First-principles data

## α-cristobalite SiO2(101) with 4.9 single silanols per nm², reaction Hf-O-H* + ZnEt2 → Hf-O-ZnEt* + C2H6 (next cycle's ligand exchange; following O-H* + HfCl4 → O-HfCl3* + HCl and then O-HfCl3* + H2O → O-HfCl2(OH)* + HCl and then O-HfCl2(OH)* + H2O → O-HfCl(OH)2* + HCl and then O-HfCl(OH)2* + H2O → O-Hf(OH)3* + HCl; the grafted Hf is bonded to one O and one OH of the surface), 1.63 nm² cell
transition-state theory on rev-vdW-DF2//r2SCAN+rVV10 results
remark: r2SCAN+rVV10 missed its lab check on barriers
log10 of the rate constant of crossing the barrier in s⁻¹ (from the adsorbed state, 300 °C): 7.5
log10 of the rate constant of crossing the barrier in s⁻¹ (from the adsorbed state, 400 °C): 8.3

## otherwise H-covered 4H-SiC(000-1) with bilayer steps, reaction F* + H* → HF(g) (recombinative desorption) at an atom of a step's edge and the lower terrace's nearest (Si-F and C-H), 2.62 nm² cell
transition-state theory on r2SCAN+rVV10 results
remark: this method missed its lab check on barriers; a state with two lone dangling bonds may have a lower, spin-polarized form; the products lie above the transition state; the saddle may be that of another motion
log10 of the rate constant of crossing the barrier in s⁻¹ (1100 °C): -3.4
log10 of the rate constant of crossing the barrier in s⁻¹ (1350 °C): -0.7
log10 of the rate constant of crossing the barrier in s⁻¹ (1600 °C): 1.3

## GaN(10-10) surface with one OH on every surface Ga atom and one H on every surface N atom, etch step *Ga + *OH + HBr(g) → *Ga-Br + H2O(g) (HBr turning OH into H2O), 0.99 nm² surface cell
transition-state theory on r2SCAN+rVV10 results
remark: not checked against measurements; a higher saddle may lie on the way; the saddle covers only a later part of the step
log10 of the rate constant of crossing the barrier in s⁻¹ (from the start of the path, 25 °C): 6.6
log10 of the rate constant of crossing the barrier in s⁻¹ (from the start of the path, 250 °C): 9.2
log10 of the rate constant of crossing the barrier in s⁻¹ (from the start of the path, 600 °C): 10.7

## clean Si(001)-2×1, reaction Ge2H6(g) → Ge2H5* + H* (dissociative adsorption; Ge2H5 goes to the Ge atom and H to the Si atom) at the two atoms of one dimer (bare Si and bare Ge), 2.36 nm² cell
transition-state theory on r2SCAN+rVV10 results
remark: this method missed its lab check on barriers; a barrierless path may exist
log10 of the rate constant of crossing the barrier in s⁻¹ (from the adsorbed state, 800 °C): 10.6
log10 of the rate constant of crossing the barrier in s⁻¹ (from the adsorbed state, 1000 °C): 10.8

## otherwise H-covered Si(111), reaction SiHCl3(g) → SiHCl2* + Cl* (dissociative adsorption) at two neighbouring top atoms (bare Si and bare Si), 1.15 nm² cell
transition-state theory on HSE06-D3(BJ)//r2SCAN+rVV10 results
remark: r2SCAN+rVV10 missed its lab check on barriers
log10 of the rate constant of crossing the barrier in s⁻¹ (from the adsorbed state, 800 °C): 10.6
log10 of the rate constant of crossing the barrier in s⁻¹ (from the adsorbed state, 1000 °C): 10.9

## bare germanium (001) wafer surface, 2×1 reconstructed, reaction BH3(g) → BH2* + H* (dissociative adsorption; BH2 goes to the Sn atom and H to the Ge atom) at the two atoms of one dimer (bare Ge and bare Sn), 2.56 nm² surface cell
transition-state theory on rev-vdW-DF2//r2SCAN+rVV10 results
remark: r2SCAN+rVV10 missed its lab check on barriers; the adsorbed state is at another site
log10 of the rate constant of crossing the barrier in s⁻¹ (from the adsorbed state, 300 °C): 9.1
log10 of the rate constant of crossing the barrier in s⁻¹ (from the adsorbed state, 400 °C): 9.7
log10 of the rate constant of crossing the barrier in s⁻¹ (from the adsorbed state, 500 °C): 10.2

## GaAs(110), with one OH on each top Ga and one H on each top As, etch step *Ga + *OH + HF(g) + H2O(g) → *Ga-F + H2O(g) + H2O(g) (HF turning OH into H2O, with H2O as the proton's relay), 1.35 nm² surface cell
transition-state theory on HSE06-D3(BJ)//r2SCAN+rVV10 results
remark: not checked against measurements; the products lie above the transition state; the surface is metastable, as it has a lower form
log10 of the rate constant of crossing the barrier in s⁻¹ (from the adsorbed state, 25 °C): 8.6
log10 of the rate constant of crossing the barrier in s⁻¹ (from the adsorbed state, 250 °C): 10.1
log10 of the rate constant of crossing the barrier in s⁻¹ (from the adsorbed state, 600 °C): 10.9

## otherwise bare Si(001)-(2×1) with one Ga atom immediately beneath the site, reaction H* + H* → H2(g) (recombinative desorption) at neighbouring atoms of two dimers in one row (Si-H and Si-H), 2.36 nm² surface cell
transition-state theory on RPBE//r2SCAN+rVV10 results
remark: r2SCAN+rVV10 missed its lab check on barriers; a bare dimer is flat rather than buckled in some state
log10 of the rate constant of crossing the barrier in s⁻¹ (400 °C): -0.2
log10 of the rate constant of crossing the barrier in s⁻¹ (600 °C): 3.2
log10 of the rate constant of crossing the barrier in s⁻¹ (800 °C): 5.3
log10 of the rate constant of crossing the barrier in s⁻¹ (1000 °C): 6.7